crystal, space group, case, theory, result
WC-type molybdenum monocarbide, -, "Zn at the Mo position (Zn_Mo), 1-in-18 replacement", DFT (r2SCAN), density of states within about 0.4 eV of the Fermi level 0.271 states/eV per atom
Mg4RhPd2Ag, R-3m, "neutral Mg-on-Ag antisite, 32-atom cell", revTPSS, density of states within about 0.4 eV of the Fermi level 0.406 states/eV per atom
Pt2FeW, P4/mmm, -, DFT (r2SCAN), density of states within about 0.4 eV of the Fermi level 0.530 states/eV per atom; spin polarisation near the Fermi level -26.40 %; largest spin moment on one atom 3.210 μB
ScFeCo2Sb2, Pmn21, -, DFT-PBEsol, density of states within about 0.4 eV of the Fermi level 0.506 states/eV per atom; spin polarisation near the Fermi level 40.05 %; largest spin moment on one atom 2.696 μB
La3Pd4Zn4, C2/m, "Pt substituting for Pd (next to 3 La and 6 Zn), 1 in 12", BLYP, density of states within about 0.4 eV of the Fermi level 0.551 states/eV per atom
Al3Cu2PdZr2Sc, Amm2, "In at the Pd position (In_Pd), 1-in-4 replacement", hybrid DFT (HSE06), density of states within about 0.4 eV of the Fermi level 0.456 states/eV per atom
Ge10Si5C, Pm, -, r2SCAN+SOC, density of states within about 0.4 eV of the Fermi level 0.072 states/eV per atom
dimagnesium silicide, Pnma, "Ba at the Mg position (Ba_Mg) (12-fold site), 1-in-16 replacement", r2SCAN+SOC, density of states within about 0.4 eV of the Fermi level 0.246 states/eV per atom
PtIr5Mo2, Amm2, "neutral Mo vacancy (V_Mo) (site 1 of 2), periodic cell with 32 atoms", hybrid DFT (HSE06), density of states within about 0.4 eV of the Fermi level 0.491 states/eV per atom
TaCo6Al5, Cmmm, -, DFT (r2SCAN), density of states within about 0.4 eV of the Fermi level 0.383 states/eV per atom; spin polarisation near the Fermi level 47.93 %; largest spin moment on one atom 0.617 μB
Hf4Zr2TiN7, R3m, "C substituting for N (site 4 of 7), 14.3% C", DFT-PBEsol, density of states within about 0.4 eV of the Fermi level 0.305 states/eV per atom
Ag2CuSnSe4, I-4, -, GAM, density of states within about 0.4 eV of the Fermi level 0.573 states/eV per atom
AlZnFe2, I4/mmm, "neutral Fe vacancy (V_Fe), periodic cell with 36 atoms", SCAN+rVV10, density of states within about 0.4 eV of the Fermi level 0.513 states/eV per atom; spin polarisation near the Fermi level -36.13 %; net spin moment of the cell 41.89 μB; largest spin moment on one atom 2.686 μB
HfNi2Si2, I4/mmm, -, r2SCAN+SOC, density of states within about 0.4 eV of the Fermi level 0.538 states/eV per atom
V2GaC, P63/mmc, -, r2SCAN+rVV10, density of states within about 0.4 eV of the Fermi level 0.549 states/eV per atom
Cu3Pd4Pt, Pmma, -, r2SCAN+SOC, density of states within about 0.4 eV of the Fermi level 0.835 states/eV per atom